{"formula": "TiO2(101) (anatase, initially bare) after HCl adsorption to a surface coverage of 1.7 per square nanometer", "case": "in-plane supercell area: 1.16 nm2", "xc": "r2SCAN+rVV10", "remark": "from a provisional projection", "mean ICOHP of the intact back bonds to Ti before the modification (surface O bonded to 1 H of the added atoms) [eV]": -5.92, "mean ICOHP of the intact back bonds to Ti after the modification (surface O bonded to 1 H of the added atoms) [eV]": -3.76}